{"formula": "hydroxylated α-cristobalite SiO2(101) (single silanols, 4.9 OH/nm²)", "case": "band of the Al-O stretch of O bonded to two Al and C (mixed with the rock of CH3 bonded to C; skeletal bend at Al bonded to C and three O; one mode per cell) at the reacting site after the step O-SiMe3* + [AlMe2(OiPr)]2 → O-Al2Me3(OiPr)2* + SiMe4 (earlier: SiMe3(NMe2) binds at O-H and loses NMe2 as HNMe2), 1.6 nm² surface cell", "xc": "rev-vdW-DF2", "remark": "such values missed their lab check in r2SCAN+rVV10; the product may have lower forms", "ω_harm [cm^-1]": 462}